First-principles data

Calculations on CdIn2S4 (cadmium indium sulfide) (Fd-3m) with r2SCAN+rVV10 yield a formation energy of -0.8 eV per atom. Calculations on MnSn2 (manganese distannide) (I4/mcm) with LAK (remark: in its own antiferromagnetic order) yield a magnetic moment of 0.0 μB per atom.